Calculated properties

Crystal & Space group & System & Functional & Result \\
\hline
Zr3HfO8 & P4/mmm & - & r²SCAN & lattice constant a 3.593 Å; lattice constant c 10.16 Å; density 7.342 g/cm³; mean distance to the nearest neighbour 2.199 Å; shortest distance from Hf to its first shell of neighbours 2.194 Å; longest distance from Hf to its first shell of neighbours 2.194 Å \\
trigonal Hf$_3$TiAl$_2$C$_2$ & P$\bar{3}$m1 & +1.5% biaxial strain in the (0001) plane & GGA-PBE & volume 16.5 Å³/atom \\